{"compound": "BaLaS2F", "space_group": "P4/nmm", "system": "+1% biaxial strain in the (100) plane", "method": "revPBE0", "lowest q = 0 optical phonon frequency ν_opt (minus sign if imaginary) [cm⁻¹]": 17.43}
{"compound": "ZrRuAg2", "space_group": "I4/mmm", "method": "DFT-r2SCAN", "lowest q = 0 optical phonon frequency ν_opt (minus sign if imaginary) [cm⁻¹]": 114.1, "phonon resistivity ρph perpendicular to c at T = 300 K [μΩ-cm]": 27.75, "phonon-limited electrical resistivity ρc at 300 K [μΩ-cm]": 12.21, "electron-phonon coupling strength λ": 0.206, "electronic mean free path at T = 300 K [nm]": 11.87}
{"compound": "orthorhombic ZrSi2CGe2", "space_group": "No. 44", "method": "DFT-PBEsol", "lowest q = 0 optical phonon frequency ν_opt (minus sign if imaginary) [cm⁻¹]": 41.11}
{"compound": "tetragonal CuNi2Hf", "space_group": "No. 119", "method": "SevenNet-l3i5 (machine-learned potential)", "lowest q = 0 optical phonon frequency ν_opt (minus sign if imaginary) [cm⁻¹]": 131.4}
{"compound": "TiPt3S3Se5", "space_group": "Pm", "method": "rVV10", "lowest q = 0 optical phonon frequency ν_opt (minus sign if imaginary) [cm⁻¹]": -27.77}
{"compound": "rhombohedral Sc2CuO", "space_group": "No. 160", "method": "DFT-PBEsol", "lowest q = 0 optical phonon frequency ν_opt (minus sign if imaginary) [cm⁻¹]": 138.0}
{"compound": "trigonal V3WN4", "space_group": "No. 156", "method": "PET-OMat-S (machine-learned potential)", "lowest q = 0 optical phonon frequency ν_opt (minus sign if imaginary) [cm⁻¹]": -52.10}
{"compound": "tetragonal GaCu2Rh", "space_group": "No. 123", "system": "+3% uniaxial strain along [110], other dimensions held", "method": "SevenNet-0 (machine-learned potential)", "lowest q = 0 optical phonon frequency ν_opt (minus sign if imaginary) [cm⁻¹]": 96.86}
{"compound": "orthorhombic ordered Ga0.2Al0.8P0.2As0.8", "space_group": "No. 44", "system": "at 1.5 GPa", "method": "DFT-PBEsol", "lowest q = 0 optical phonon frequency ν_opt (minus sign if imaginary) [cm⁻¹]": 72.22, "direction-averaged optical dielectric constant": 9.749, "n∞ (orientational average)": 3.122}
{"compound": "orthorhombic ordered Mo0.25W0.75", "space_group": "No. 71", "system": "-1% biaxial strain in the (010) plane", "method": "DFT-HSE06", "lowest q = 0 optical phonon frequency ν_opt (minus sign if imaginary) [cm⁻¹]": 138.4}
{"compound": "Na2Bi2O2SSe", "space_group": "P4mm", "system": "+0.75% uniaxial strain along [001]", "method": "DFT-r2SCAN", "lowest q = 0 optical phonon frequency ν_opt (minus sign if imaginary) [cm⁻¹]": -40.19, "direction-averaged optical dielectric constant": 7.193, "n∞ (orientational average)": 2.682}
{"compound": "monoclinic SnGe2Te3", "space_group": "No. 8", "method": "rev-vdW-DF2", "lowest q = 0 optical phonon frequency ν_opt (minus sign if imaginary) [cm⁻¹]": 55.77}